DFT results

body-centered cubic Au was studied in PBE+rVV10L, where its density of states within about 0.2 eV of the Fermi level equals 0.289 states/eV per atom and its mean Fermi velocity equals 13.84 10⁵ m/s.